r²SCAN gives Al2Ir6B (Fm-3m) a cell volume per atom of 14 Å³ per atom.
HSE06+D3(BJ) predicts that TaHf3S2Te6 (P2/m) has a cell volume per atom of 25 Å³ per atom.
MACE-MPA-0 (machine-learned potential) predicts that Pd5NiSi3 (Amm2) has a cell volume per atom of 14 Å³ per atom.
r²SCAN predicts that FeNb2B2 (P4/mbm) (remark: doubtful) has a cell volume per atom of 11 Å³ per atom.
GGA-PBEsol predicts that Fe2Ge (P-62m) has a cell volume per atom of 12 Å³ per atom.
r²SCAN predicts that CdAlMo8Ge2C4 (Imm2) has a cell volume per atom of 14 Å³ per atom.
PET-MAD-S 1.6 (machine-learned potential) gives Lu3Y2LaN6 (C2/m) a cell volume per atom of 15 Å³ per atom.
GGA-PBEsol gives Cu5Co3 (R-3m) a cell volume per atom of 11 Å³ per atom.
GGA-PBEsol gives ZnGaNS (Pmc21) a cell volume per atom of 15 Å³ per atom.
PET-OMAD-S (machine-learned potential) predicts that Hf3Cu4Si4 (Immm) has a cell volume per atom of 14 Å³ per atom.
EAM (force field) predicts that Au4Pd (I4/m) has a cell volume per atom of 17 Å³ per atom.
GGA-PBEsol gives FeMgF4 (C2/c) a cell volume per atom of 11 Å³ per atom.